a-SiO₂ slab with 4.1 surface OH per nm², tricarbonyl(cycloheptatriene)molybdenum adsorbed on a full inhibitor layer of bis(dimethylamino)dimethylsilane (bound by SiMe2(NMe2)2 + H* → SiC4H12N* + C2H7N; 2.1 per nm²), at a gas pressure of 10 Pa, in a 1.45 nm² simulation cell by transition-state theory on HSE06-D3(BJ)//r2SCAN+rVV10 (remark: not checked against measurements; one patch of a glass that a learned potential made; the slab has a lower form; with estimated vibrations) → log10 of the equilibrium fractional coverage by the intact molecule at 250 °C, ignoring reactions -6.4
interstitial O at the (211) twin boundary in θ-CuAl2, segregant areal density 1.36 nm^-2 by r2SCAN + Landauer transport (remark: this method missed its lab check on pure metals' clean boundaries; may include another fault beside the boundary; may not be converged) → segregation-induced change in GB specific resistance 0.051 fΩ m², ASR (area-specific resistance) 0.965 fΩ m², 1 − T̄ (T̄ = mean electron transmission probability) 47.9 %, ballistic Landauer conductance per unit area 0.4962 ×10¹⁵ S/m²
Mo-for-Pt substitution in a freestanding 1T-phase PtSe₂ monolayer by HSE (remark: such values missed their lab check) → (+1/0) charge transition level above the VBM 0.38 eV, (+1/0) charge transition level below the CBM 1.60 eV, vacuum-aligned ε(+1/0) -5.76 eV, (0/-1) charge transition level above the VBM 1.20 eV, (0/-1) charge transition level below the CBM 0.78 eV, vacuum-aligned ε(0/-1) -4.94 eV
clean ruthenium (0001) surface, HfI4 adsorbed on a full inhibitor layer of acetic acid (bound by AcOH → C2H3O2* + ½ H2; 7.6 per nm²), at a gas pressure of 10 Pa, in a 1.57 nm² simulation cell by transition-state theory on r2SCAN+rVV10 (remark: not checked against measurements; with estimated vibrations) → log10 of the equilibrium fractional coverage by the intact molecule at 250 °C, ignoring reactions -10.3
F solute atom at the [001] symmetric tilt Σ5 (310) grain boundary in face-centred cubic Cu, area per solute atom of 0.81 nm² by RPBE (remark: the same calculation in r2SCAN missed its lab check) → minimum segregation energy over all sites, relative to a substitutional site in bulk Cu (negative if bound) -0.94 eV
WOI adsorbed on W(110) by rev-vdW-DF2 → shortest adsorbate-surface W-W bond length 2.56 Å, shortest adsorbate-to-substrate I–W bond distance 2.90 Å, shortest adsorbate-to-substrate O–W bond distance 1.99 Å, tungsten–iodine bond length in the adsorbate 2.75 Å, tungsten–oxygen bond length in the adsorbate 1.87 Å
amorphous Ga-Zn oxide (Ga:Zn = 2:1), O atom (bonded to 1 Ga and 2 Zn; 3.28 Å from the defect) at an O vacancy (charge +2; the missing O was bonded to 3 Ga; nearest metals Ga at 2.2 Å, Ga at 2.2 Å, Ga at 2.8 Å, Ga at 3.3 Å and Zn at 3.4 Å) by HSE06 on r2SCAN geometries (remark: such values missed their lab check; a learned potential made the glass; includes a lasting rearrangement of the glass) → ¹⁷O QCC (C_Q) -4.35 MHz
O interstitial in amorphous In-Ga-Zn-O (In:Ga:Zn = 1:1:2), at a site where it rests at charge 0 as a peroxide ion, with O bonded to Ga at 1.90 Å, In at 2.47 Å, and O bonded to Ga at 1.89 Å, Zn at 2.03 Å, Fermi level at the conduction band minimum, against ½O2 by HSE (remark: a learned potential made the glass; not checked against measurements, and a related check on crystals missed; one site in one model) → charged-state formation energy (q = 0) 0.96 eV
one Mo atom on a perfect, vacancy-free 1T-HfS₂ ML sheet (freestanding), in its adsorbed configuration by r2SCAN+rVV10 (remark: this method missed its lab check) → out-of-plane distance from the center plane of the sheet 2.19 Å
tungsten-doped monoclinic Hf₀.₅Zr₀.₅O₂, S.G. P21/c, cation-site fractions 12.5% W and 6.25% compensating vacancies, σ = 0, single SQS configuration, Zr₁₄Hf₁₂W₄O₆₄ by HSE (remark: not checked against measurements) → shortest lattice parameter of the pseudocubic cell 5.130 Å, bpc (apc ≤ bpc ≤ cpc) 5.157 Å, longest pseudocubic lattice parameter 5.334 Å
amorphous InGaZnO4 of low density (5.24 g/cm³), O atom (bonded to 2 In and 2 Zn; to 2 In and 1 Zn without the defect; 3.00 Å from the defect) at an O vacancy holding two H (charge 0; as two H on metals; the missing O was bonded to 2 Ga and 2 Zn; nearest metals Ga at 1.8 Å, Zn at 2.1 Å, Ga at 2.7 Å, Zn at 2.7 Å and Zn at 3.6 Å) by HSE06 on r2SCAN geometries (remark: such values missed their lab check; a learned potential made the glass; includes a lasting rearrangement of the glass) → ¹⁷O QCC (C_Q) 2.94 MHz
Ta3Al2C (P4132), r2SCAN structure by LAK → ballistic conductance per unit area across the (001) plane 0.232 ×10¹⁵ S/m², ballistic conductance per unit area across the (110) plane 0.222 ×10¹⁵ S/m², ballistic conductance per unit area across the (111) plane 0.222 ×10¹⁵ S/m²
amorphous phase of In-Ga-Zn-O with 10:1:1 cation stoichiometry, O atom (bonded to 3 In; 2.76 Å from the defect) at interstitial H (charge -1; as a hydroxyl; nearest metals In at 2.4 Å, In at 2.5 Å, In at 2.6 Å, In at 2.7 Å and In at 2.9 Å) by HSE06 on r2SCAN geometries (remark: such values missed their lab check; a learned potential made the glass; the structure isn't a minimum in HSE06; it may ionize in a larger cell; metals trap two of the electrons, and in HSE06 such forms are almost never as stable as charge +1; includes a lasting rearrangement of the glass) → ¹⁷O QCC (C_Q) 6.04 MHz
gas-phase ion-pair formation e⁻ + WO2(OMe)2 → WO(OMe)2⁺ + O⁻ + e⁻ by r2SCAN-D4//ωB97X-D3(BJ) (remark: not checked against measurements) → thermodynamic energy threshold E_thr at 0 K 12.80 eV
H₂PO₄⁻-mediated Al–O bond cleavage in the Al(OH)₂(H₂O)-OSi(OH)₃ cluster model of aluminum silicate in aqueous solution, microsolvated by 3 extra waters, 1 mol/L etchant, metal binds the entering ligand first by ωB97M-V/SMD//B3LYP-D4 (remark: this method missed its lab check; includes the metal's uptake of water; the metal may hold too few waters; forms with a further bridge, which can be much lower, were left out) → reactant complex (RC) electronic energy relative to infinitely separated reactants -101.9 kJ mol⁻¹, electronic energy of the first transition state (Al–O bond formation with hydrogen transfer) with respect to the isolated reactants -79.3 kJ mol⁻¹, relative electronic energy of IM1 with the bond uncleaved and a new non-water group on the metal center (separated reactants as zero) -126.1 kJ mol⁻¹, electronic energy ΔE of the second TS (transfer of H) measured from the separated reactants -92.9 kJ mol⁻¹, electronic energy, with respect to the isolated reactants, of the second intermediate with the bond unbroken and a new group other than H2O bound to the metal centre -93.7 kJ mol⁻¹, electronic energy of TS3 (Al-O bond cleavage) relative to the separated reactants -85.1 kJ mol⁻¹
dissociative electron capture by gaseous MoHF₃ to give MoHF₂ + F⁻ by CCSD(T)//ωB97X-D3(BJ) (remark: not checked against measurements) → thermodynamic energy threshold E_thr at 0 K 1.83 eV